Simulation summary

Calculations on a nanosheet of AsSBr (P2_1/m, #11) (3 layers) with TASK yield a computed smallest direct gap of 2.034 eV.

Calculations on Sn3S2Se4 (C2/m, #12) with HSE06@PBE yield a computed smallest direct gap of 1.532 eV.

Calculations on ordered Ba0.5Ca1.5Ge(110) surface (Pmc2_1, #26) (13.0 Å film) with hybrid DFT (HSE06) yield a computed smallest direct gap of 0.615 eV.

Calculations on the (010) surface of AgInZrTe3 (P21/m) (8.2 Å film) with hybrid DFT (HSE06) yield a computed smallest direct gap of 1.242 eV.